At the PBEsol level, the (001) face of rock-salt LiCl (5.1 Å film) shows an electron affinity (EA) of 1.31 eV.
According to r²SCAN, the neutral N vacancy (Vac_N) in TiVCN [P4/mmm] (32-atom cell) has a DOS within ~0.4 eV of EF of 0.538 states/eV per atom.
According to HSE06@PBE, a (001) thin film of Na₃PS₄ (about 14 Å thick (on the ordered crystal's own axes), with O for the outermost S) has a computed band gap of 3.35 eV.
At the PBE level, ZrTa₂C₃ [Pmmn] shows a V/N of 11.7 A^3/atom.
At the revPBE level, the (010) surface of YCoC2 [Amm2] (11.3 Å film) shows a DOS within ~0.2 eV of EF of 0.392 states/eV per atom.
At the LDA level, the (101̄0) face of NbSiC₂ [P6₃mc] (13.8 Å film) shows a mean nearest-neighbour distance of 1.908 angstrom, a film thickness measured between the outermost atomic centers of 12.69 angstrom and a minimum distance between any two atoms of 1.827 angstrom.
According to PBEsol, CuNi5O8 [F-43m] has a DOS within ~0.4 eV of EF of 0.573 states/eV per atom and an enthalpy of mixing ΔH_mix from the Fd3̄m end members Ni₃O₄ and Cu₃O₄ of -50.80 meV per atom.
According to PBE, the (100) face of Al₆P₃Sb₂As [C2] (12.3 Å film) has an ionization potential of 5.22 eV.